{"formula": "monoclinic Sc₂FeCoRh₂", "sg": "C2/m", "xc": "DFT-LDA", "remark": "doubtful: it includes the strain energy of another functional's geometry", "energy relative to the composition-weighted average of ScFeRh and ScCoRh in their Imma forms [meV atom⁻¹]": -3.709}
{"formula": "monoclinic Sc₄Fe₃CoRh₄", "sg": "P2/m", "xc": "DFT-LDA", "remark": "doubtful: it includes the strain energy of another functional's geometry", "energy relative to the composition-weighted average of ScFeRh and ScCoRh in their Imma forms [meV atom⁻¹]": 4.784}